formula, space group, case, functional, remark, result
monoclinic TlCl2Br, Cm, P = 1.5 GPa, HSE06+D3, -, lowest q = 0 optical phonon frequency ν_opt (minus sign if imaginary) 34.80 cm⁻¹
tetragonal LaFeSi3, I4mm, -, r²SCAN, -, volume per atom 17 Å³/atom
rhombohedral Li4BaAs2, R-3m, -, HSE, -, calculated Eg^dir 1.794 eV
tetragonal Mn2As (dimanganese arsenide), P4/nmm, +3% uniaxial strain parallel to [100], PBEsol+DMFT, -, calculated band gap Eg 0.0 eV
rhombohedral TiHfN2, R-3m, -, r²SCAN, -, ab-plane electron-phonon resistivity at 300 K 20.97 uOhm cm; phonon contribution to the c-axis resistivity at 300 K 25.08 uOhm cm; electron-phonon coupling strength λ 0.819; electron MFP at 300 K 3.389 nm
tetragonal Zr3Ti2Zn, P4/mmm, -, HISS, -, volume per atom 20 Å³/atom
tetragonal InSc, P4/mmm, -, PET-OMat-S (machine-learned potential), -, E_form -0.4 eV per atom
triclinic CsAuSe2O8, P-1, -, HSE, -, calculated Eg^dir 3.787 eV
K4Pt2SeS3, C2, -, r²SCAN+SOC, doubtful, harmonic average of the effective mass of holes over crystal directions 1.692 m_e
Ir2CuGa, Fm-3m, on the lattice of Ir2CuAl, HSE, -, lowest q = 0 optical phonon frequency ν_opt (minus sign if imaginary) 134.1 cm⁻¹
cubic RuNiMgGa, F-43m, -, HSE, -, lowest q = 0 optical phonon frequency ν_opt (minus sign if imaginary) 198.9 cm⁻¹
monoclinic LiBeN, P2_1/c, -, GGA-PBEsol, without LO-TO splitting, top zone-centre optical mode 1022 cm⁻¹
hexagonal Au5Al, P-62m, -, PET-OMat-S (machine-learned potential), -, GH 5.62 GPa; Young's modulus E in the Hill approximation 16.61 GPa; C11 128.4 GPa; C12 125.9 GPa; C13 119.0 GPa; C33 173.4 GPa
Zn2SnSiAs2P2, P1, -, r²SCAN+D3(BJ)-ATM, -, harmonic average of the effective mass of holes over crystal directions 0.211 m_e; ΔE_mix vs. I-4 Zn2SnSiAs4 and I-4 Zn2SnSiP4 2.817 meV/atom
tetragonal EuNiGe3, I4mm, -, PBEsol+U+SOC, -, DOS within ~0.2 eV of EF 0.322 states/eV per atom; maximum local spin moment 6.663 Bohr magnetons; max. abs. orbital moment on a single atom 0.063 Bohr magnetons
cubic PtAg3, Pm-3m, +1% uniaxial strain parallel to [111], HSE, without LO-TO splitting, top zone-centre optical mode 172 cm⁻¹
orthorhombic AuHSe, Aem2, -, evGW0@r²SCAN, -, calculated band gap Eg 1.9 eV
tetragonal Cs3CdH5, I4/mcm, -, r²SCAN, without LO-TO splitting, top zone-centre optical mode 1395 cm⁻¹
rhombohedral MgZn3Se3Te, R3m, -, GGA-PBEsol, without LO-TO splitting, top zone-centre optical mode 287 cm⁻¹
MgZn3S2Te2, R3m, on the lattice of CdZn3S2Te2, SCAN0, -, calculated band gap Eg 2.3 eV
CaRuGa2, P4/mmm, -, SOGGA11, without LO-TO splitting, top zone-centre optical mode 223 cm⁻¹
tetragonal GdCo2Si2, I4/mmm, -, PBEsol+SOC, -, total magnetic moment per atom 0.0 μB/atom
monoclinic K2SnSeTe, P2_1/m, -, DFT-LDA, -, electron effective mass 0.31 m_e
trigonal Sc2Ru3Sn, P-3m1, -, GGA-PBEsol, without LO-TO splitting, top zone-centre optical mode 261 cm⁻¹